DFT results

crystal, symmetry, system, method, remark, result
monoclinic CsNaCuP, #11, "Sn-for-P substitution, substituted fraction x = 1/8", r2SCAN+rVV10, -, total spin magnetic moment of the cell 0.996 Bohr magnetons; max. atomic spin moment ms 0.133 Bohr magnetons
monoclinic Te₄AsP₃S₂, #8, -, r2SCAN+D3(BJ), -, hole effective mass (harmonic mean over directions) 0.438 mₑ; highest phonon frequency at q = 0 for the cell used in the calculation 494.4 cm-1
monoclinic La₂H₄BrCl, #10, -, HSE06+D3, -, average bond length from Br to its 7 closest atoms 3.113 Å; average bond length from Cl to its 7 closest atoms 2.974 Å
cubic Mn₄FeRu₃Ni₄Ga₄, #215, -, GGA-PBEsol, -, "speed of sound (shear waves, polycrystal) 3.074 km s⁻¹; Debye temperature derived from elastic moduli 445.0 K"
hexagonal MgAg₃(0001) surface, #194, 7.1 Å thick film, HSE, -, average DOS within approximately ±0.2 eV of the Fermi level 0.357 states/eV per atom
tetragonal CaMgCu, #129, -, HSE, -, average DOS within approximately ±0.4 eV of the Fermi level 0.481 states/eV per atom; polycrystalline shear modulus in the Voigt-Reuss-Hill approximation 21.08 GPa; isotropic Young's modulus in the Voigt–Reuss–Hill (VRH) scheme 53.05 GPa; C11 59.47 GPa; C12 25.88 GPa; C13 25.89 GPa
triclinic CuC₃NH₄I, #2, "two-dimensional (2D) nanosheet, 2-layer", DFT-LDA, -, E_vac − E_VBM 4.59 eV
Cs2UO2Cl4, C2/m, -, HSE, -, computed maximum gap around the Fermi energy 4.283 eV; computed energy separation between the highest filled and lowest empty states 4.283 eV
rhombohedral Ta₄V₃C₇, #166, "Mn-for-vanadium substitution (site 2 of 2), 11.1% Mn doping", r²SCAN, -, length of lattice vector a 3.083 Å; lattice constant c 52.23 Å; mean dopant–neighbour distance over the 6 closest atoms 2.120 Å; ΔV_atom/V_atom 0.162 %
half-Heusler NaCdAs, -, -, GGA-PBEsol, -, lowest zone-center optical phonon frequency (negative if imaginary) 130.4 cm-1
rhombohedral Mg₃Y₂Cu, #166, "Ca-for-Y substitution, substituted fraction x = 1/8", r²SCAN, -, length of lattice vector a 5.876 Å; lattice constant c 14.14 Å; mean dopant–neighbour distance over the 16 closest atoms 3.514 Å; ΔV_atom/V_atom 1.009 %
CuInCr4S8, F-43m, "Ti substituting for Cr, 1 in 8", GGA-PBEsol, -, average DOS within approximately ±0.4 eV of the Fermi level 0.197 states/eV per atom; DOS spin polarization near EF -52.85 %; total spin magnetic moment of the cell 20 Bohr magnetons; max. atomic spin moment ms 2.727 Bohr magnetons
orthorhombic Ca₂Pt₂Cd(010) surface, #71, 5.8 Å thick film, GGA-PBEsol, -, WF 3.71 eV
hexagonal InGaSe₂, #187, -, DD-r2SCANH, -, computed maximum gap around the Fermi energy 1.579 eV; computed energy separation between the highest filled and lowest empty states 1.579 eV
orthorhombic Cu₃AgTiTe₄, #23, -, GGA-PBEsol, -, formation energy per atom -0.26 eV atom⁻¹
hexagonal TaNi₆Zn, #187, "neutral antisite Zn on the Ni sublattice (site 1 of 2), 24-atom simulation cell", r²SCAN, "doubtful: the average over energy may be far from the value at the Fermi level itself, and can even change the other way", average DOS within approximately ±0.4 eV of the Fermi level 0.569 states/eV per atom